a near-interface As dangling-bond trap with Al, Ga and In back bonds (one of each) for Al2O3 on As-terminated In0.5Ga0.5As(001) (1.1 Å into the In0.5Ga0.5As from interface 1, the upper As-terminated (001) face of In0.5Ga0.5As against Al2O3, total charge 0, reaction: among the atoms of As-H + HF, a step that breaks As-H, Al-O and F-H and forms As-As, O-Al, O-Al, Al-O, Al-O and H-H) was studied in RPBE (remark: one path at one site in one model; an end point may not be fully relaxed; may include a change elsewhere in the stack; not checked against measurements), where its energy of the final state relative to the initial state equals -1.61 eV.